Simulation summary

| Crystal | Symmetry | System | Method | Remark | Result |
|---|---|---|---|---|---|
| Sr3Zr2PbO9 (strontium zirconium lead oxide) | P-3m1 | - | PBEsol | - | directionally averaged hole effective mass (harmonic mean) 1.218 m_e |
| Li2UBr6 (lithium uranium bromide) | P-31c | 2D sheet, 1-layer slab | rVV10 | not the ground state | directionally averaged hole effective mass (harmonic mean) 5.550 m_e; largest on-site spin moment 1.940 μ_B |